Calculated properties

Within HSE06, ScVAs2O8 (C2/m) is found to have a largest atomic spin magnetic moment of 1.867 Bohr magnetons.
Within HSEsol, Ti3Ru2 (P4/mmm, no. 123) is found to have a DOS within ~0.4 eV of E_F of 0.402 states/eV per atom.
Within MACE-MPA-0 (machine-learned potential), MgNi6As2P2 (Amm2, no. 38) is found to have a transverse sound velocity v_t of the polycrystalline aggregate of 2.434 km/s and a Debye temperature from elastic constants of 350.0 K.
Within HSEsol, the BaMg2AuAg(100) surface (I4mm, no. 107) (8.9 Å thin film) (remark: doubtful: it includes the strain energy of another functional's geometry) is found to have a γ_surf of 0.74 J m-2.
Within r2SCAN, La2FeGaC (P4/mmm, no. 123) is found to have a bulk modulus B_0 of 57 GPa.
Within MACE-MPA-0 (machine-learned potential), a neutral Al-on-Ti antisite in TiCo4Al3 (I4/mmm) (32-atom cell, from the pure elements) is found to have a formation energy of 0.10 eV.
A neutral Pd vacancy (site 3 of 3) in La2Pd4CuGa3 (P-4m2, no. 115) (30 atoms per supercell) was studied in r2SCAN, where its mean outward displacement of first-shell atoms from the defect site equals -0.270 Å and its largest displacement of a host atom equals 0.490 Å.
Sc2TaV5Ru8 (I4/mmm, no. 139) was studied in PBEsol, where its DOS within ~0.4 eV of E_F equals 1.216 states/eV per atom, its shear modulus (VRH average) equals 99.24 GPa, its E_Hill equals 261.8 GPa, its maximum phonon frequency at Γ (simulation cell) equals 322.4 cm^-1, its mixing enthalpy with respect to P4/mmm ScV3Ru4 and P4/mmm ScTa3Ru4 equals 7.489 meV per atom and its isotropic Poisson ratio (VRH) equals 0.319.
Neutral antisite Ag on the Pd sublattice (next to 12 Pd) in Pd7Ag (Fm-3m, no. 225) (32 atoms per supercell) was studied in mBEEF, where its DOS within ~0.4 eV of E_F equals 1.253 states/eV per atom.
Within r2SCAN, Sc6ZnCd4Si (Amm2, no. 38) is found to have a V/N of 20.5 Å³/atom.
Sr2PtIn6 (P-3m1, no. 164) was studied in PET-OMat-S (machine-learned potential) (remark: without LO-TO splitting), where its maximum zone-center phonon frequency (no LO-TO splitting) equals 154 cm^-1.
NaLi3Au4Br8 (R-3m, no. 166) was studied in PET-OMat-S (machine-learned potential), where its shear modulus (VRH average) equals 4.88 GPa, its E_Hill equals 13.24 GPa, its elastic constant C11 equals 15.60 GPa, its elastic constant C12 equals 6.67 GPa, its elastic constant C13 equals 13.62 GPa and its elastic constant C33 equals 77.33 GPa.
Within PET-MAD-S 1.6 (machine-learned potential), Ca2LaCu (P4mm) is found to have a lowest q = 0 optical phonon frequency ν_opt (minus sign if imaginary) of 69.62 cm^-1.
Within r2SCAN, the Ag3GaAl2(010) surface (Pmmn, no. 59) (13.1 Å thin film) is found to have an average distance from each atom to its closest neighbor of 2.693 Å, a slab thickness between the outermost nuclei of 11.47 Å and a closest atom–atom distance of 2.619 Å.
Within PBEsol, the Fe4Ni5(010) surface (Immm, no. 71) (4.4 Å thin film) (remark: doubtful: a label or description may not fit the structure that was computed) is found to have a γ_surf of 2.90 J m-2.
Within LDA, scandium sesquisulfide (P-3m1, no. 164) is found to have an effective mass of electrons of 0.71 m₀.
the molybdenum digermanide(0001) surface (P6222, no. 180) (13.5 Å thin film) was studied in LDA (remark: doubtful: it includes the strain energy of another functional's geometry), where its γ_surf equals 1.67 J m-2.
The (100) surface of La3Cu (Pnma) (10.5 Å film) was studied in r2SCAN, where its average distance from each atom to its closest neighbor equals 2.938 Å, its slab thickness between the outermost nuclei equals 9.788 Å and its closest atom–atom distance equals 2.832 Å.
The (100) surface of BaPt2Zn2 (I4/mmm) (6.5 Å film) was studied in r2SCAN+SOC (remark: doubtful), where its DOS within ~0.2 eV of E_F equals 0.305 states/eV per atom.
Sc6As2SeS (Pm, no. 6) was studied in HISS, where its theoretical E_gap equals 0.00 eV.
Bi incorporated on the Sn sublattice (next to 6 Se) in Sn2Ge2S3Se5 (P3m1, no. 156) (1 of 6 replaced) was studied in rev-vdW-DF2 (remark: doubtful: it includes the strain energy of another functional's geometry), where its energy of substitution equals 1.02 eV.
The (110) surface of La3AuS6 (P-1) (7.1 Å film) was studied in PBEsol+D3 (remark: doubtful: it includes the strain energy of another functional's geometry), where its γ_surf equals 0.82 J m-2.
Within HSE06, O substituting for N (next to 1 Hf, 1 Ti and 4 Zr) in HfZr3TiN5 (I4mm) (4% O) is found to have a DOS within ~0.4 eV of E_F of 0.304 states/eV per atom.
Within WC, Si incorporated on the As sublattice (site 1 of 2) in Ga2Al2As3Sb (Cmm2, no. 35) (1 of 12 replaced) (remark: doubtful: it includes the strain energy of another functional's geometry) is found to have an energy of substitution of 1.46 eV.
Li incorporated on the Ag sublattice (site 2 of 2) in AuAg2GeSe4 (I-4, no. 82) (1 of 8 replaced) was studied in OFR2, where its DOS within ~0.4 eV of E_F equals 0.508 states/eV per atom.
SnGeSeTe (R3m, no. 160) was studied in r2SCAN, where its ΔH_f equals -0.21 eV/atom.
Within r2SCAN, the Sr4S3(10-11) surface (R-3m, no. 166) (10.9 Å thin film) is found to have a γ_surf of 0.88 J m-2.
Within r2SCAN, the SrCu3(10-10) surface (P63/mmc, no. 194) (10.8 Å thin film) is found to have a γ_surf of 1.29 J m-2.
Sr3SeS2 (P-3m1, no. 164) was studied in r2SCAN, where its V/N equals 28.6 Å³/atom.
ScInGa2N4 (R-3m, no. 166) was studied in HSE12s, where its theoretical largest eigenvalue gap in the neighborhood of the Fermi level equals 2.751 eV and its theoretical E_gap (HOMO-LUMO) equals 2.751 eV.
Within PBEsol, the (100) surface of FePd2Ni5 (I4/mmm) (5.5 Å film) is found to have an average distance from each atom to its closest neighbor of 2.425 Å, a slab thickness between the outermost nuclei of 3.919 Å and a closest atom–atom distance of 2.352 Å.
Within PBEsol, AgSnMnTe3 (P21/m, no. 11) is found to have a longitudinal wave speed c_L in a polycrystal of 3.019 km/s, a transverse sound velocity v_t of the polycrystalline aggregate of 1.349 km/s and a Debye temperature from elastic constants of 155.3 K.